Simulation summary

[PBEsol] RbScF2Cl2 [P4/mmm]: bulk modulus = 45 GPa
[rMS-RPBEl] LaPdAgSn2 [P4/nmm], (100) facet, 4.6 Å film: work function = 3.95 eV
[r2SCAN+D3(BJ)-ATM] CuHfNS [R-3m]: computed direct band gap = 1.795 eV
[PET-MAD-S 1.6 (machine-learned potential)] MgIrAgIn [F-43m], copper replacing silver (Cu_{Ag}), 1 in 8: substitutional energy = 0.06 eV
[HISS+SOC] BaAuSbSe3 [P21/m], (010) facet, 4.1 Å film: computed bandgap = 1.12 eV
[LDA] CsRbNaAs [P63mc] (remark: doubtful: it includes the strain energy of another functional's geometry): formation energy from the elements = -0.37 eV per atom
[optB88-vdW] SnPtGe [F-43m] (remark: without LO-TO splitting): ω_max(Γ) = 142 1/cm
[PBEsol+SOC] KSO4 [P-1], neutral vacancy on the oxygen sublattice (V_{O}) (site 1 of 4), 24-atom cell: computed width of the largest electronic gap close to EF = 3.599 eV, computed E_LUMO − E_HOMO = 3.599 eV
[PBEsol] Ti5Pd2NiSi8 [Pm], tantalum replacing titanium (Ta_{Ti}) (site 3 of 5), 10% Ta: N(E) within ~0.4 eV of EF = 0.473 states/eV per atom
[r2SCAN+SOC] RhIn2 [Fm-3m], (111) facet, 3.6 Å film: work function = 4.27 eV
[HSE06] Li9NS3 [Pm-3m], neutral N-on-S antisite, 52-atom cell, from the pure elements: defect formation energy = 5.10 eV
[LDA] BaY2O2 [I4/mmm]: formation energy from the elements = -2.58 eV per atom
[PBEsol] CsRbO [R3m]: Voigt–Reuss–Hill shear modulus = 3.35 GPa, Hill-averaged Young's modulus = 8.38 GPa, elastic constant C11 = 23.34 GPa, elastic constant C12 = 6.16 GPa, elastic constant C13 = 2.27 GPa
[r2SCAN] TiCrIr6 [P4/mmm]: N(E) within ~0.4 eV of EF = 0.743 states/eV per atom, spin polarization near the Fermi level = 26.68 %, maximum atom-resolved spin moment = 2.188 Bohr magnetons
[HSE06] Mg3Ag3Zn2 [Immm], (100) facet, 8.3 Å film: work function = 3.65 eV
[r2SCAN] Cu4ZnCoPb2Se8 [Amm2]: N(E) within ~0.4 eV of EF = 0.390 states/eV per atom, spin polarization near the Fermi level = 13.67 %, maximum atom-resolved spin moment = 1.959 Bohr magnetons
[PBEsol] gadolinium niobate [C2/c], (010) facet, 11.0 Å film: valence band maximum below the vacuum level = 7.03 eV
[GW (G0W0 from r2SCAN)] Pb4SSeTe2 [R-3m], neutral Te-on-Pb antisite (next to 3 Se and 3 Te), 32-atom cell: computed width of the largest electronic gap close to EF = 0.464 eV, computed E_LUMO − E_HOMO = 0.464 eV
[mTASK] WMoSTe3 [P21/m] (remark: doubtful): CBM effective mass = 0.70 m_0
[rVV10] orthorhombic CuGeO3 [Pmma], Nb substituting for Ge, 1 in 6 (remark: not the ground state; doubtful: two programs disagree under rVV10): net magnetic moment of the simulation cell (spin only) = 5 Bohr magnetons
[r2SCAN] Ba2CoN2, (001)-oriented film, about 13 Å thick (on the ordered crystal's own axes), with P for the outermost N: N(E) within ~0.2 eV of EF = 0.157 states/eV per atom, spin polarization near the Fermi level = 30.10 %, maximum atom-resolved spin moment = 2.234 Bohr magnetons
[HSE06] Hf3TaN4 [Pmm2], neutral vacancy on the tantalum sublattice (V_{Ta}), 32-atom cell: N(E) within ~0.4 eV of EF = 0.220 states/eV per atom
[r2SCAN] Ga3AlP2NAs [Pm]: formation energy from the elements = -0.42 eV per atom
[r2SCAN] LiBiZr2O6 [R3]: cell parameter a = 5.649 Å, length of lattice vector c = 14.39 Å
[DD-r2SCANH] fergusonite yttrium niobate [C2/c], rhodium replacing niobium (Rh_{Nb}), 1 in 4: computed E_LUMO − E_HOMO = 2.530 eV, net magnetic moment of the simulation cell (spin only) = 2 Bohr magnetons, maximum atom-resolved spin moment = 0.970 Bohr magnetons
[HISS+SOC] NaRaIrH6 [F-43m], (110) surface, 11.2 Å film: computed bandgap = 4.31 eV
[HISS] HfTiTaPd [P4mm], (110) facet, 4.6 Å film (remark: doubtful: it includes the strain energy of another functional's geometry): specific surface energy = 2.00 J m-2
[HSE06] CsCl-type VRu, lanthanum replacing vanadium (La_{V}), 1 in 16: substitutional energy = 2.03 eV
[r2SCAN+SOC] CaGa3Al [I4mm], (100) facet, 13.0 Å film (remark: doubtful: it includes the strain energy of another functional's geometry): specific surface energy = 0.74 J m-2
[HSE06] Zr3RhPd2Al3 [P-62m], (10-10) facet, 6.2 Å film: work function = 3.50 eV
[r2SCAN+SOC] WMo3Cu2Al10 [Cmmm], neutral Cu vacancy, 32-atom cell: N(E) within ~0.4 eV of EF = 0.153 states/eV per atom
[LAK] RbCaVCl6 [P312]: maximum atom-resolved spin moment = 1.903 Bohr magnetons